| Formula | Case | Theory | Greatest force pulling the W back [eV/Å] | Rise of the W at the greatest force [Å] | Angle of its flight from the normal (as the W comes clear) [degrees] | Kinetic energy of its lateral motion (as the W comes clear) [eV] | Kinetic energy of the slab (as the W comes clear) [eV] | Largest displacement in the slab (as the W comes clear) [Å] |
|---|---|---|---|---|---|---|---|---|
| bare WC(0001), ending in W | recoil ejection of W from the surface, 13.21 eV primary knock-on atom W in the topmost position, 3 W–C bonds to the slab, directed along the normal toward vacuum, 0.88 nm² cell, 0 K, one simulation | r²SCAN molecular dynamics | 8.16 | 0.72 | 2 | 0.00 | 0.63 | 0.18 |